Computed values

| Compound | Symmetry | Case | Method | Remark | Result |
|---|---|---|---|---|---|
| ZrO2 | Pca21 | Zn on Zr's site | DD-RSH-CAM | - | (0/+2) CTL above the VBM 1.80 eV; (0/+2) CTL below the CBM 4.68 eV; (-2/0) CTL above the VBM 2.10 eV; (-2/0) CTL below the CBM 4.37 eV |
| amorphous In-Ga oxide (In:Ga = 1:2) | - | O atom (bonded to 1 In and 2 Ga; 2.55 Å from the defect) at an O vacancy holding one H (charge -1; as H on metal; the missing O was bonded to 3 Ga; nearest metals Ga at 1.6 Å, Ga at 2.1 Å, Ga at 2.9 Å, In at 3.1 Å and In at 3.4 Å) | r2SCAN | not checked against measurements; a learned potential made the glass; metals trap two of the electrons, and in HSE06 such forms are almost never as stable as charge +1; includes a lasting rearrangement of the glass; without the cell's charged background, about 0.2 eV higher per unit of positive charge; with the core hole its sign may differ | ΔE_B(O 1s, initial state) with respect to the pristine-film O average 0.27 eV; initial-state oxygen 1s core-electron binding energy minus that of the same atom without the defect 0.24 eV |